* Mo$_3$Ta$_5$ (Pmm2, #25), W on the Mo site (next to 2 Mo and 6 Ta), substitution level 1/12: r2SCAN+SOC (remark: doubtful: it includes the strain energy of another functional's geometry) substitution energy 0.21 eV
* TiPt7 (C2/m), Nb substituting for Ti, 1 in 4: DFT-HSE06 substitution energy 0.82 eV